First-principles data

According to HSE06//r²SCAN+rVV10, a rearranged form of fluorinated α-Al2O3(1-102), with terminal F and bridging F, after replacing 3.3 O per nm² by 2 F each (1.22 nm² cell) (remark: a rebuilt layer, which a real surface needn't reach) has a VBM of the upper half of the slab vs. vacuum of -9.78 eV and a LUMO energy of the top half of the slab with respect to the vacuum level of -2.50 eV.
At the r²SCAN+rVV10 level, a restructured, hydroxylated tetragonal-phase SrTiO3(001) slab, SrO-terminated, with OH bridging pairs of Sr and lattice OH, 6.6 OH per square nanometre swapped for Br (1.21 nm² cell) (remark: a rebuilt layer, which a real surface needn't reach) shows a VBM of the upper half of the slab vs. vacuum of -6.89 eV and a LUMO energy of the top half of the slab with respect to the vacuum level of -5.01 eV.
At the r²SCAN+rVV10 level, β-Si3N4(10-10) (4.5 NH2/nm², 4.5 NH/nm²) after F substitution of 1.5 NH2/nm² (1.32 nm² cell) shows a VBM of the upper half of the slab vs. vacuum of -5.11 eV and a LUMO energy of the top half of the slab with respect to the vacuum level of -0.74 eV.
According to HSE06//r²SCAN+rVV10, H-terminated Si(100)-(2×1), one H per dimer atom, with 5.1 HF per nm² adsorbed (1.18 nm² cell) (remark: a rebuilt layer, which a real surface needn't reach; r2SCAN+rVV10 missed its lab check on level shifts) has a VBM of the upper half of the slab vs. vacuum of -6.30 eV and a LUMO energy of the top half of the slab with respect to the vacuum level of -4.20 eV.
According to r²SCAN+rVV10, anatase TiO2(101), fluorinated (5.2 terminal + 5.2 bridging F nm⁻²), with 2.6 O nm⁻² each exchanged for 2 F (1.16 nm² cell) (remark: a rebuilt layer, which a real surface needn't reach) has a VBM of the upper half of the slab vs. vacuum of -9.56 eV and a LUMO energy of the top half of the slab with respect to the vacuum level of -6.73 eV.
According to r²SCAN+rVV10, Ge(110), with one H on each top Ge atom, after adsorbing 4.4 O per nm² (1.36 nm² cell) (remark: this method missed its lab check on level shifts) has a VBM of the upper half of the slab vs. vacuum of -5.22 eV and a LUMO energy of the top half of the slab with respect to the vacuum level of -4.19 eV.
According to HSE06//r²SCAN+rVV10, H-terminated 4H-SiC(000-1) (one H per top C) with 6.1 H per nm² replaced by Br (0.98 nm² cell) (remark: on the hexagonally stacked one of this polytype's two terraces; r2SCAN+rVV10 missed its lab check on level shifts) has a VBM of the upper half of the slab vs. vacuum of -6.12 eV and a LUMO energy of the top half of the slab with respect to the vacuum level of -2.77 eV.
According to HSE06//r²SCAN+rVV10, the (0001) surface of hexagonal La2O3, initially bare, after adsorbing 5.8 HCl per square nanometre (1.20 nm² cell) (remark: a rebuilt layer, which a real surface needn't reach) has a VBM of the upper half of the slab vs. vacuum of -7.51 eV and a LUMO energy of the top half of the slab with respect to the vacuum level of -2.38 eV.
According to HSE06//r²SCAN+rVV10, α-quartz SiO2(10-10) with 7.6 vicinal silanols per nm², after replacing 2.3 OH per nm² by Cl (1.31 nm² cell) has a VBM of the upper half of the slab vs. vacuum of -9.14 eV and a LUMO energy of the top half of the slab with respect to the vacuum level of -1.18 eV.
According to r²SCAN+rVV10, AlN(0001) with 75% of the surface Al atoms terminated by OH and 25% by H2O (1.00 nm² cell) (remark: the polar slab has an unscreened field) has a VBM of the upper half of the slab vs. vacuum of -6.90 eV and a LUMO energy of the top half of the slab with respect to the vacuum level of -1.67 eV.
At the HSE06//r²SCAN+rVV10 level, initially bare GaAs(110), after adsorbing 8.9 F per nm² (1.35 nm² cell) (remark: a rebuilt layer, which a real surface needn't reach; r2SCAN+rVV10 missed its lab check on level shifts) shows a VBM of the upper half of the slab vs. vacuum of -6.75 eV and a LUMO energy of the top half of the slab with respect to the vacuum level of -5.03 eV.
According to r²SCAN+rVV10, OH-covered m-ZrO2(001) with 7.5 nm⁻² bridge-bonded OH, after one-for-one Br-for-OH exchange of 0.9 OH nm⁻² (1.07 nm² cell) has a VBM of the upper half of the slab vs. vacuum of -6.75 eV and a LUMO energy of the top half of the slab with respect to the vacuum level of -3.09 eV.
According to HSE06//r²SCAN+rVV10, the hydroxylated rutile SnO2 (110) surface (4.7 terminal OH/nm², 4.7 bridging OH/nm²) after Br substitution of 0.8 OH/nm² (1.29 nm² cell) (remark: sensitive to the slab's thickness) has a VBM of the upper half of the slab vs. vacuum of -7.96 eV and a LUMO energy of the top half of the slab with respect to the vacuum level of -5.18 eV.
At the HSE06//r²SCAN+rVV10 level, the hydroxylated bixbyite Y2O3(111) surface bearing 3.1 bridging OH/nm², after 1.0 OH/nm² were substituted by Br (1.94 nm² cell) shows a VBM of the upper half of the slab vs. vacuum of -6.58 eV and a LUMO energy of the top half of the slab with respect to the vacuum level of -1.46 eV.